Calculated properties

* Rb₄AuBr₂Cl (space group P2/m): rVV10 (remark: doubtful: it includes the strain energy of another functional's geometry) formation energy -1.6 eV atom⁻¹
* Ge₂Sn₃C₃ (space group Pm): r2SCAN unit-cell edge length a 5.326 angstrom, b 3.671 angstrom, lattice parameter c 7.319 angstrom, density ρ 6.236 g/cm³, ⟨dNN⟩ 1.972 angstrom, average bond length from Sn to its 2 closest atoms 2.237 angstrom
* TiNb₁₄Al (space group P4/mmm), neutral V_Nb (site 1 of 5), calculated in a cell of 32 atoms: HSE06 density of electronic states g(E) within roughly 0.4 eV on either side of the Fermi level 0.956 states/eV per atom
* Cd4ZnS4Te (space group Imm2), (100) surface, 8.3 Å film: HSE03 ionization energy 5.5 eV
* Bi2In2Sb2Te9 (space group Cm), sheet, 1 layer: HSE06+D3(BJ) (remark: doubtful) EA 4.7 eV
* Ir₁₂CoNi₂ (space group I4/m): PET-OMat-S (machine-learned potential) Debye temperature from elastic constants 403.3 K
* CsRbHgF₆ (space group P3m1), neutral Rbᵢ, calculated in a cell of 27 atoms: LDA (remark: doubtful: the average over energy may be far from the value at the Fermi level itself, and can even change the other way) density of electronic states g(E) within roughly 0.4 eV on either side of the Fermi level 0.571 states/eV per atom
* Ba4PBiO (space group I4mm), (100) surface, 10.2 Å film: r2SCAN+rVV10 theoretical smallest direct gap 0.553 eV
* Ga₂B₄As₃Sb₃ (space group P3m1), neutral V_Sb (site 3 of 3), calculated in a cell of 36 atoms: HSE06 (remark: doubtful) total spin magnetic moment of the cell 0.999 μB
* BeAg₂SnTe₄ (space group I-42m): PET-MAD-S 1.6 (machine-learned potential) (remark: without LO-TO splitting) ω_max(Γ) 453 cm⁻¹
* ordered Cd₀.₅Zn₀.₅GeO₃ (001) (space group C2/c), 10.6 Å thin film: PBEsol theoretical bandgap 1.7 eV
* TiSiC₂ (11-20) (space group P3m1), 9.7 Å thin film: WC ionization energy 4.0 eV
* Ta₃VW₄ (110) (space group P4/mmm), 9.0 Å thin film: r2SCAN+D3(BJ)-ATM+SOC density of electronic states g(E) within roughly 0.2 eV on either side of the Fermi level 0.872 states/eV per atom
* MgTi₂Pt₂ (space group P4/mbm): EAM (force field) (remark: doubtful: it relaxed to a cell whose proportions differ from the given one's by over 8%) bulk modulus B0 121 GPa
* V7Pd (space group I4/mmm), neutral V vacancy (next to 2 Pd and 12 V), 32-atom cell: PBEsol density of electronic states g(E) within roughly 0.4 eV on either side of the Fermi level 1.146 states/eV per atom
* Pt₃Ag₂ (space group R-3m): PBEsol (remark: without LO-TO splitting) ω_max(Γ) 190 cm⁻¹
* rock-salt scandium monoselenide (space group Fm-3m), Lu_Sc, sublattice concentration 1/16: PBEsol substitution energy 0.1 eV
* SrPO3F (space group P21/c): r2SCAN effective mass of electrons 0.49 m0
* LaCrP2O8 (space group P-3), neutral H interstitial, 36-atom cell: PBE0 theoretical widest gap in the density of states around EF 3.340 eV, theoretical occupied-unoccupied gap 3.340 eV, total spin magnetic moment of the cell 10 μB, largest single-site spin moment (m_max) 3.345 μB
* IrRhNi2Al4 (space group P4/mmm), (110) surface, 8.3 Å film: PBEsol surface energy σ 1.9 J m-2
* Ag2MnSnBr6 (space group R-3): PET-OMat-S (machine-learned potential) bulk modulus B0 27 GPa
* CaMgSi₂P₄ (space group I-4): TASK theoretical smallest direct gap 2.164 eV
* SrIr₂Si₂ (space group I4/mmm), neutral Ir_Si, 45-atom supercell, referenced to the pure elements: r2SCAN-L (remark: doubtful: it includes the strain energy of another functional's geometry) energy of formation 2.1 eV
* Cu₂HgGeS₂Se₂ (space group Fmm2), In_Hg, sublattice concentration 1/4: optPBE-vdW (remark: doubtful: it includes the strain energy of another functional's geometry) substitution energy -0.5 eV